{"formula": "H interstitial close to the Si(110)/SiO2 interface", "case": "7.7 Å into the Si from interface 1, bonded to 2 Si at charge +1, bonded to 1 Si at charge -1", "xc": "TASK", "remark": "one site in one model; shallow levels aren't counted", "stable charge with the Fermi level at the VBM of Si [e]": 1, "stable charge with the Fermi level at the CBM of Si [e]": -1}
{"formula": "interstitial H near the interface of Si3N4 on Si(001)", "case": "8.5 Å into the Si from interface 1, bonded to 2 Si at charge +1, bonded to 1 Si at charge -1", "xc": "r2SCAN meta-GGA", "remark": "one site in one model; shallow levels aren't counted", "stable charge with the Fermi level at the VBM of Si [e]": 1, "stable charge with the Fermi level at the CBM of Si [e]": -1}
{"formula": "V_O + F near the Al2O3/Si(001) interface", "case": "0.2 Å into the amorphous Al2O3 from interface 1, the upper (001) face of Si against Al2O3", "xc": "r2SCAN meta-GGA", "remark": "one site in one model; shallow levels aren't counted", "stable charge with the Fermi level at the VBM of Si [e]": 1, "stable charge with the Fermi level at the CBM of Si [e]": -1}
{"formula": "V_O near the interfaces of a Hf0.5Zr0.5O2/SiO2 bilayer on Si(001)", "case": "2.6 Å into the amorphous SiO2 from interface 3, the second interface of SiO2 with Hf0.5Zr0.5O2, at a site bonded to 1 Hf + 1 Si", "xc": "HISS", "remark": "one site in one model; shallow levels aren't counted", "stable charge with the Fermi level at the VBM of Si [e]": 2, "stable charge with the Fermi level at the CBM of Si [e]": 0.00}
{"formula": "trivalent silicon defect bonded to three Si atoms near the interface of ZrO2/SiO2 on Si(001)", "case": "0.6 Å deep in Si, interface 1, top SiO2/Si(001) interface", "xc": "HISS", "remark": "one site in one model; shallow levels aren't counted", "stable charge with the Fermi level at the VBM of Si [e]": 1, "stable charge with the Fermi level at the CBM of Si [e]": -1}
{"formula": "O vacancy with added H near the interface of La-doped HfO2/SiO2 on Si(001)", "case": "0.2 Å into the amorphous HfO2 from interface 2, the first interface of SiO2 with HfO2", "xc": "HISS", "remark": "one site in one model; shallow levels aren't counted; the passivant doesn't stay bonded at the defect; includes a wider rearrangement of the stack; its depth differs with its charge", "stable charge with the Fermi level at the VBM of Si [e]": 3, "stable charge with the Fermi level at the CBM of Si [e]": 1}
{"formula": "an O vacancy near the interface of Si2N2O on Si(001)", "case": "1.8 Å into the amorphous Si2N2O from interface 2, at a site bonded to 2 Si", "xc": "HISS", "remark": "one site in one model; shallow levels aren't counted; a lower state of another sort isn't counted", "stable charge with the Fermi level at the VBM of Si [e]": 2, "stable charge with the Fermi level at the CBM of Si [e]": 0.00}
{"formula": "silicon monovacancy near the interface of HfO2 with the (001) face of silicon", "case": "Si side of interface 1 (upper Si(001) face adjoining HfO2), depth 1.7 Å, site with 4 Si neighbors", "xc": "TASK", "remark": "one site in one model; shallow levels aren't counted; includes a wider rearrangement of the stack; the carrier is trapped on other atoms nearby", "stable charge with the Fermi level at the VBM of Si [e]": 1, "stable charge with the Fermi level at the CBM of Si [e]": -2}
{"formula": "H interstitial close to the Si(001)/Si4O5N2 interface", "case": "0.9 Å from interface 1 into the Si, q = +1: bonded to 1 N, q = -1: bonded to 1 Si", "xc": "r2SCAN meta-GGA", "remark": "one site in one model; shallow levels aren't counted; its depth differs with its charge", "stable charge with the Fermi level at the VBM of Si [e]": 1, "stable charge with the Fermi level at the CBM of Si [e]": -1}